Compound, Symmetry, System, Method, Remark, Result, lab value
NaLuAs2O6, R3, -, SevenNet-l3i5 (machine-learned potential), -, lowest optical phonon at the zone centre (negative if imaginary) -36.26 cm⁻¹, -
ZnFeSb, P4/nmm, -, PET-OMat-S (machine-learned potential), -, lowest optical phonon at the zone centre (negative if imaginary) 103.5 cm⁻¹, -
Li3BN2, P42/mnm, -, PBEsol, -, lowest optical phonon at the zone centre (negative if imaginary) 121.5 cm⁻¹, -
ordered Cd0.2Hg0.4Zn0.4S, R3m, -, PBEsol, -, lowest optical phonon at the zone centre (negative if imaginary) 21.64 cm⁻¹, -
Ba2Li3Ge, R-3m, -, r²SCAN, doubtful: it relaxed to a cell whose proportions differ from the given one's by over 8%, lowest optical phonon at the zone centre (negative if imaginary) -97.31 cm⁻¹, -
Si2CGe, P-4m2, uniaxial strain ∥ [100]: -1.5%, PBEsol, -, lowest optical phonon at the zone centre (negative if imaginary) 72.60 cm⁻¹, -
MgRhZn, I4mm, -, PET-OMAD-S (machine-learned potential), -, lowest optical phonon at the zone centre (negative if imaginary) 167.9 cm⁻¹, -
BaSrPtI, P21/m, -, HSEsol, -, lowest optical phonon at the zone centre (negative if imaginary) 44.91 cm⁻¹, -
Li3In, Fm-3m, under 3 GPa pressure, r²SCAN, -, lowest optical phonon at the zone centre (negative if imaginary) 229.1 cm⁻¹, -
C54 RuAl2, -, "ε_biax = +1% in the (100) plane, all other strains zero", r²SCAN, -, lowest optical phonon at the zone centre (negative if imaginary) 129.4 cm⁻¹, -
MgSe, P42/mnm, under biaxial strain of +1.6% in the (100) plane, GAM, -, lowest optical phonon at the zone centre (negative if imaginary) 26.98 cm⁻¹; mean electronic relative permittivity 4.382; long-wavelength refractive index (mean over directions) 2.093, "unstrained MgSe (phase not stated): refractive index = 2.42 (at 589 nm); unstrained MgSe (rock-salt, Fm-3m): electronic permittivity = 5.95"
Cs4AuAgAs2, C2/m, -, r²SCAN, -, lowest optical phonon at the zone centre (negative if imaginary) 35.25 cm⁻¹, -
SrV2O6, C2/m, under 6 GPa pressure, PBEsol, -, lowest optical phonon at the zone centre (negative if imaginary) 107.0 cm⁻¹; mean electronic relative permittivity 5.371; long-wavelength refractive index (mean over directions) 2.317, -
rock-salt GaTe, Fm-3m, uniaxial strain ∥ [111]: -3%, PET-OMat-S (machine-learned potential), -, lowest optical phonon at the zone centre (negative if imaginary) 73.49 cm⁻¹, -
BaCd3Te4, Cmmm, -, PET-MAD-S 1.6 (machine-learned potential), -, lowest optical phonon at the zone centre (negative if imaginary) -50.04 cm⁻¹, -
Ra2YMoO6, Fm-3m, -, r²SCAN, -, lowest optical phonon at the zone centre (negative if imaginary) 88.59 cm⁻¹, -